Simulation summary

1. a-InGaZnO₄ model prepared by cooling at 270 K/ps, O atom (bonded to 1 In, 1 Ga and 2 Zn; 2.70 Å from the defect) at an O vacancy holding one H (charge -1; as H on metal; the missing O was bonded to 2 In and 2 Zn; nearest metals Zn at 1.8 Å, In at 2.1 Å, Zn at 2.1 Å, In at 2.4 Å and Ga at 3.3 Å): DFT (r2SCAN) (remark: not checked against measurements; a learned potential made the glass; it may ionize in a larger cell; metals trap two of the electrons, and in HSE06 such forms are almost never as stable as charge +1; without the cell's charged background, about 0.2 eV higher per unit of positive charge; with the core hole its sign may differ) initial-state O 1s binding-energy shift (relative to its element's mean in the defect-free film) 0.40 eV, initial-state O 1s binding-energy shift (relative to the same atom without the defect) 0.35 eV
2. CH₃N(CH₂)CHCHNCH₃(ads) → CH₃N(CH)CHCHNCH₃(ads) + H(ads) on CoSi(100) with mixed Co/Si termination: RPBE//rev-vdW-DF2 (remark: not checked against measurements) reaction energy (each species adsorbed separately) -0.05 eV
3. Si(100)-(2×1), with one OH and one H on each dimer, and every OH on the same side of the row, O atom (in a molecule with no bond to the surface; bonded to C; accepting an H bond from O) of intact adsorbed acetic acid, coverage 0.85 per nm²: r2SCAN+rVV10 (remark: at best metastable, as a reacted form is lower) bond length O-C 1.22 Å, hydrogen-bond length from H to its acceptor (accepted from O) 1.73 Å, height above the adsorbate-free surface's top heavy atom 0.4 Å
4. amorphous Ga-Zn-O with Ga:Zn = 5:1, Ga atom (neighbours O at 1.85, 1.85, 1.86 and 1.87 Å; nearest metal Ga at 2.75 Å; 4.58 Å from the defect) at an O vacancy (charge +1; the missing O was bonded to 3 Ga; nearest metals Ga at 1.7 Å, Ga at 1.7 Å, Ga at 1.9 Å, Ga at 3.2 Å and Zn at 3.3 Å): HSE06 on r2SCAN geometries (remark: not checked against measurements; a learned potential made the glass; this method's Ga and In couplings were 30 to 70% too small in two measured radicals; the isotropic part lacks core polarization; this form is never the stable one in HSE06) isotropic ⁶⁹Ga hyperfine coupling 74.7 MHz, principal ⁶⁹Ga hyperfine value (smallest in size) 72.2 MHz, principal ⁶⁹Ga hyperfine value (middle in size) 72.4 MHz, principal ⁶⁹Ga hyperfine value (largest in size) 79.5 MHz
5. the reaction CH3C(CH2)NC(CH3)NC(CH2)CH2* → CH2C(CH2)NC(CH3)NC(CH2)CH2* + H* on Ni-terminated δ-Ni2Si(100) (axes b < a < c): optB88-vdW//rev-vdW-DF2 (remark: not checked against measurements) reaction energy (each species adsorbed separately) 0.35 eV
6. GaAs(100)-(2×2), ending in As dimers with one H each, etch step *AsH + HBr(g) → Br (on 2 Ga) + *AsH-H (HBr splitting its H-Br bond), in-plane supercell area: 1.28 nm2: RPBE//r2SCAN+rVV10 (remark: not checked against measurements) activation barrier (from the adsorbed state) 0.73 eV, transition-state energy (relative to the separated reactants) 0.82 eV, reverse barrier 1.32 eV, overall barrier (largest rise from any state to a later one) 0.82 eV
7. bilayer of PtSSe (S-Pt-Se from the bottom) on H-MoTe2 in AbA CbA stacking, stacking notation starts at the bottom, capitals mark anions, common in-plane lattice imposed on the layers: r2SCAN+rVV10 (remark: not checked against measurements) calculated band gap 0.61 eV
8. Al replacing Ga near the interface of an amorphous SiO₂ layer on amorphous InGaZnO₄, 2.6 Å deep in a-InGaZnO₄, measured from interface 1: DFT (r2SCAN) (remark: one site in one model; shallow levels aren't counted) stable charge across the gap of amorphous InGaZnO4 0.00 e
9. MoSi₂(s) formation via MoBr₄(g) + 2 Si₂H₆(g) → MoSi₂(s) + 2 SiBr₂(g) + 6 H₂(g): ωB97M(2) with measured sublimation enthalpies and rev-vdW-DF2's formation energy of the solid (remark: the same calculation in ωB97M-V missed its lab check) reaction enthalpy at 298 K -2.14 eV
10. ordered Hf₀.₅Zr₀.₅O₂ (Pc), Si-on-Hf substitution, polar orthorhombic phase, Hf and Zr in alternate (001) planes, charge +1, spin 1/2, about C1 symmetry, nucleus: Zr with 7 O at 2.10 to 2.22 Å, 2.14 Å from the atom with the most spin: hybrid DFT (HSE06) (remark: the isotropic part is numerically unsure by about 3 MHz; the isotropic part lacks core polarization) principal ⁹¹Zr hyperfine value (smallest in size) 7.91 MHz, principal ⁹¹Zr hyperfine value (middle in size) 8.88 MHz, principal ⁹¹Zr hyperfine value (largest in size) 9.90 MHz
11. amorphous Al₂O₃ with 7.2 OH/nm², reaction O-H* + SiMe3(NEt2) → O-SiMe3* + HNEt2 (SiMe3(NEt2) = (diethylamino)trimethylsilane), 1.11 nm² periodic slab model: optB88-vdW//r2SCAN+rVV10 (remark: not checked against measurements; one patch of a glass that a learned potential made; the slab has a lower form) reaction energy (from the separated reactants to the adsorbed products) -1.60 eV, reaction energy (from the separated reactants to the separated products) -1.12 eV, desorption energy of the gaseous product 0.48 eV
12. Ce-substituted Pca2₁ ZrO₂, 6.25% of cation sites, (111)-oriented film at 0% biaxial strain, single Zr₃₀Ce₂O₆₄ special quasirandom structure: r2SCAN+rVV10 effective coordination number of Ce 6.7, mean bond length of Ce 2.266 Å, effective coordination number of Zr 6.7, mean bond length of Zr 2.149 Å, effective coordination number of O 3.4, mean bond length of O 2.153 Å
13. gas-phase dissociation InMe2(iBu) → InMe(iBu) + CH3: PBE0-D3(BJ)//ωB97X-D3(BJ) (remark: not checked against measurements) bond dissociation energy at 0 K 2.61 eV
14. polar orthorhombic HfO₂ (Pca2₁), H interstitial, charge 0, spin 1/2, about C1 symmetry, nucleus: Hf with 7 O at 2.04 to 2.32 Å and 1 H at 2.30 Å, 2.3 Å from the atom with the most spin: hybrid DFT (HSE06) (remark: this charge is never the stable one; the electron may be partly the host's own) net spin on the atom (in its Voronoi cell) 0.079 electrons, net p spin on the atom (in its PAW sphere) 0.001 electrons, net d spin on the atom (in its PAW sphere) 0.079 electrons
15. Ga₂O₃ with an amorphous structure, Ga atom (bonded to 4 O at 1.83 to 1.89 Å), melt-quench model no. 4, without defects: HSE06 on r2SCAN geometries (remark: such values missed their lab check; a learned potential made the glass; the sign means little, as η is near 1) quadrupole coupling C_Q of ⁷¹Ga 10.6 MHz
16. an As dangling bond (backed by three Ga) near the interface of HfO2 on GaAs(110), 1.1 Å into the GaAs from interface 2, the lower (110) face of GaAs against HfO2: HISS (remark: one site in one model; the same calculation in HSE06 failed its lab check on Si and SiC) transition level above valence band of GaAs (0/-1) 0.33 eV